amorphous In-Zn oxide (In:Zn = 2:1), In atom (bonded to 5 O; to 6 O without the defect; 2.17 Å from the defect) at an O vacancy (charge +2; the missing O was bonded to 3 In; nearest metals In at 2.2 Å, In at 2.2 Å, In at 2.8 Å, In at 3.3 Å and In at 3.6 Å)
functional: r2SCAN meta-GGA
remark: such values missed their lab check, which had only other elements; a learned potential made the glass; includes a lasting rearrangement of the glass
C_Q(¹¹⁵In): 179 MHz
asymmetry parameter η of the electric field gradient tensor: 0.58

amorphous InGaZnO4 with a low mass density of 5.24 g cm⁻³, In atom (bonded to 6 O; to 5 O without the defect; 2.73 Å from the defect) at interstitial H (charge -1; as a hydroxyl; nearest metals Ga at 2.6 Å, In at 2.7 Å, In at 2.7 Å, In at 2.9 Å and Zn at 3.0 Å)
functional: LAK on r2SCAN geometries
remark: such values missed their lab check, which had only other elements; a learned potential made the glass; metals trap two of the electrons, and in HSE06 such forms are almost never as stable as charge +1; includes a lasting rearrangement of the glass; the sign means little, as η is near 1
C_Q(¹¹⁵In): 166 MHz

amorphous In-Ga-O with In:Ga = 3:1, In atom (bonded to 6 O at 2.15 to 2.34 Å), undefected host, quenched structure no. 4
functional: HSE06 on r2SCAN geometries
remark: such values missed their lab check, which had only other elements; a learned potential made the glass
C_Q(¹¹⁵In): -172 MHz

amorphous In-Zn oxide (In:Zn = 5:1), In atom (neighbours O at 2.03, 2.09, 2.11, 2.26 and 2.28 Å; nearest metal In at 2.99 Å; 2.39 Å from the defect) at interstitial H (charge +1; as a hydroxyl; nearest metals In at 2.4 Å, Zn at 2.5 Å, In at 2.6 Å, Zn at 2.9 Å and In at 3.2 Å)
functional: r2SCAN meta-GGA
remark: such values missed their lab check, which had only other elements; a learned potential made the glass
C_Q(¹¹⁵In): 313 MHz
asymmetry parameter η of the electric field gradient tensor: 0.29

amorphous 3:1:1 indium-gallium-zinc oxide, In atom (bonded to 6 O at 2.12 to 2.27 Å), undefected host, quenched structure no. 2
functional: r2SCAN with semicore states
remark: such values missed their lab check, which had only other elements; a learned potential made the glass
C_Q(¹¹⁵In): -138 MHz

amorphous 2:1:2 indium-gallium-zinc oxide, In atom (neighbours O at 2.03, 2.04, 2.07 and 2.08 Å; nearest metal Ga at 3.01 Å; 2.4 Å from the defect) at an O vacancy (charge +2; the missing O was bonded to 2 In and 1 Zn; nearest metals In at 2.3 Å, In at 2.4 Å, Zn at 2.8 Å, In at 2.8 Å and In at 3.1 Å)
functional: r2SCAN meta-GGA
remark: such values missed their lab check, which had only other elements; a learned potential made the glass
C_Q(¹¹⁵In): -231 MHz
asymmetry parameter η of the electric field gradient tensor: 0.50

amorphous 2:2:1 indium-gallium-zinc oxide, In atom (bonded to 4 O at 2.00 to 2.10 Å), undefected host, quenched structure no. 4
functional: LAK on r2SCAN geometries
remark: such values missed their lab check, which had only other elements; a learned potential made the glass
C_Q(¹¹⁵In): -327 MHz

amorphous In-Zn-O with In:Zn = 1:3, In atom (bonded to 6 O; 3.39 Å from the defect) at an O vacancy holding two H (charge 0; as two H on metals; the missing O was bonded to 1 In and 3 Zn; nearest metals Zn at 2.1 Å, Zn at 2.1 Å, Zn at 2.3 Å, In at 2.3 Å and Zn at 3.2 Å)
functional: r2SCAN meta-GGA
remark: such values missed their lab check, which had only other elements; a learned potential made the glass
C_Q(¹¹⁵In): 114 MHz
asymmetry parameter η of the electric field gradient tensor: 0.66

amorphous In-Ga-Zn oxide (In:Ga:Zn = 4:2:3), In atom (bonded to 6 O; 3.34 Å from the defect) at interstitial H (charge +1; as a hydroxyl; nearest metals Zn at 2.5 Å, In at 2.6 Å, Ga at 2.6 Å, In at 3.3 Å and Ga at 3.4 Å)
functional: HSE06 on r2SCAN geometries
remark: such values missed their lab check, which had only other elements; a learned potential made the glass; includes a lasting rearrangement of the glass
C_Q(¹¹⁵In): -217 MHz

amorphous 2:1:1 indium-gallium-zinc oxide, In atom (bonded to 5 O; 2.89 Å from the defect) at interstitial H (charge +1; as a hydroxyl; nearest metals In at 2.6 Å, In at 2.8 Å, Ga at 2.8 Å, In at 2.9 Å and Ga at 3.1 Å)
functional: HSE06 on r2SCAN geometries
remark: such values missed their lab check, which had only other elements; a learned potential made the glass
C_Q(¹¹⁵In): 63 MHz

amorphous In-Zn-O with In:Zn = 1:5, In atom (with a share of the trapped electrons; neighbours O at 2.09, 2.18, 2.24 and 2.38 Å; nearest metal In at 2.80 Å; 2.05 Å from the defect) at an O vacancy holding one H (charge -1; as H on metal; the missing O was bonded to 3 In; nearest metals In at 2.1 Å, In at 2.1 Å, In at 2.3 Å, In at 3.5 Å and Zn at 3.5 Å)
functional: LAK on r2SCAN geometries
remark: such values missed their lab check, which had only other elements; a learned potential made the glass; it may ionize in a larger cell; metals trap two of the electrons, and in HSE06 such forms are almost never as stable as charge +1
C_Q(¹¹⁵In): 384 MHz
asymmetry parameter η of the electric field gradient tensor: 0.66

amorphous In-Zn-O with In:Zn = 1:1, In atom (bonded to 6 O; to 5 O without the defect; 3.82 Å from the defect) at an O vacancy (charge +2; the missing O was bonded to 3 In and 1 Zn; nearest metals Zn at 2.1 Å, In at 2.2 Å, In at 2.5 Å, In at 2.7 Å and Zn at 3.4 Å)
functional: HSE06 on r2SCAN geometries
remark: such values missed their lab check, which had only other elements; a learned potential made the glass
C_Q(¹¹⁵In): -308 MHz